Calculated properties

## Mo2C (Pbcn, orthorhombic), Cl diffusing interstitially, at the highest saddle for in-plane diffusion in (010), Cl coordinated by 6 Mo and 4 C, host C displaced off lattice sites
r²SCAN results
shortest chlorine-molybdenum distance: 2.29 Å
shortest chlorine-carbon distance: 2.74 Å
separation between Cl and the nearest non-vacant Mo site of the ideal lattice: 1.77 Å
separation between the chlorine atom and the closest vacant carbon lattice site: 1.9 Å